DFT results

PET-MAD-S 1.6 (machine-learned potential) predicts that a neutral Nb vacancy in Nb2CN [Cmc21] (32-atom cell, from the pure elements) has a defect formation energy of 5.0 eV.

r²SCAN gives a neutral palladium monovacancy (V(Pd)) in Na2PdO3 [C2/m] (36-atom host supercell, chemical potentials taken from the elemental phases) a defect formation energy of 6.3 eV.

r²SCAN gives a neutral tellurium monovacancy (V(Te)) (site 2 of 2) in Ge6S3SeTe2 [Pm] (24-atom host supercell, chemical potentials taken from the elemental phases) (remark: doubtful: it includes the strain energy of another functional's geometry) a defect formation energy of 1.6 eV.

LDA predicts that a neutral Si vacancy (site 1 of 6) in Si6C5Ge [Pm] (24-atom cell, from the pure elements) (remark: doubtful: it includes the strain energy of another functional's geometry) has a defect formation energy of 0.5 eV.